N2 on an otherwise clean Ir(111) surface, molecular adsorption, coverage 0.98 nm⁻² by RPBE -> shortest bond from adsorbate N to surface Ir 1.94 angstrom
NH3 on clean IrO2(110), molecular adsorption, coverage 0.83 nm⁻² by RPBE (remark: the thin slab distorts) -> shortest bond from adsorbate N to surface Ir 2.11 angstrom